Computed values

Ba2ZnAsBi (P21/m) was studied in r²SCAN, where its atomic volume equals 36.3 Å³/atom.

Within r²SCAN, TiTaCo2 (P4/mmm) is found to have a length of lattice vector a of 2.829 Å and a c-axis length of 6.619 Å.